| Formula | Space group | Case | Theory | Remark | Principal ¹⁷O hyperfine value (smallest in size) [MHz] | Principal ¹⁷O hyperfine value (middle in size) [MHz] | Principal ¹⁷O hyperfine value (largest in size) [MHz] | Core-polarization part of the isotropic ¹⁷O hyperfine coupling [MHz] |
|---|---|---|---|---|---|---|---|---|
| monoclinic Ga2O3 | - | In–vacancy defect pair (In_Ga–V_O), charge +1, spin 1/2, on the Ga site with 4 O at a mean 1.84 Å and the O site with 3 Ga at a mean 1.91 Å, about Cs symmetry, nucleus: O with 2 Ga at 1.82 to 1.92 Å and 1 In at 2.05 Å, 2.05 Å from the atom with the most spin, mean of 2 alike | DFT-HSE06 | this charge is never the stable one | -20.9 | -21.4 | -52.3 | 8.12 |
| monoclinic HfO2 | - | La–Cu defect pair (La_Hf–Cu_i), charge +1, spin 1/2, about C1 symmetry, nucleus: O with 1 Cu at 1.91 Å and 3 Hf at 2.13 to 2.20 Å, 1.91 Å from the atom with the most spin | DFT-HSE06 | - | -16.2 | -16.3 | -68.4 | 13.9 |
| monoclinic ZrO2 | - | N–Nb defect pair (N_O–Nb_Zr), charge +1, spin 1/2, on the O site with 3 Zr at a mean 2.09 Å, about C1 symmetry, nucleus: O with 3 Zr at 2.06 to 2.15 Å, 2.82 Å from the atom with the most spin | DFT-HSE06 | this charge is never the stable one | -1.33 | -1.51 | -12.6 | 2.95 |
| hafnon (HfSiO4) | - | Si–Si defect pair (Si_Hf–Si_Hf), charge -1, spin 1/2, about C1 symmetry, nucleus: O with 2 Si at 1.66 to 1.68 Å and 1 Hf at 2.51 Å, 2.9 Å from the atom with the most spin | DFT-HSE06 | this charge is never the stable one | -39.3 | -39.6 | -54.9 | 3.23 |
| ZnO | - | vanadium atom occupying a Zn lattice site, charge +1, spin 1, about C3v symmetry, nucleus: O with 4 Zn at 1.96 to 1.98 Å, 3.8 Å from the atom with the most spin, mean of 6 alike | DFT-HSE06 | - | 0.01 | -0.04 | -0.55 | 0.01 |
| sapphire (Al2O3) | - | Ca–F defect pair (Ca_Al–F_O), charge -1, spin 1/2, about C1 symmetry, nucleus: O with 4 Al at 1.86 to 1.99 Å, 1.88 Å from the atom with the most spin | DFT-HSE06 | this charge is never the stable one | -93.6 | -93.8 | -112 | 2.99 |
| C-type Y2O3 | - | Cu atom occupying an Y lattice site, charge +1, spin 1/2, on the Y site with 6 O at a mean 2.28 Å, about C1 symmetry, nucleus: O with 4 Y at 2.28 to 2.37 Å, 2.7 Å from the atom with the most spin | DFT-HSE06 | - | -2.49 | -2.72 | -57.7 | 15.7 |
| ordered Hf0.5Zr0.5O2 | Pc, #7 | Al–Ta defect pair (Al_Hf–Ta_Hf), polar orthorhombic phase, Hf and Zr in alternate (001) planes, charge +1, spin 1/2, about C1 symmetry, nucleus: O with 1 Al at 1.96 Å, 1 Hf at 2.05 Å and 1 Zr at 2.19 Å, 2.41 Å from the atom with the most spin | DFT-HSE06 | - | -5.37 | -5.93 | -78.6 | 20.6 |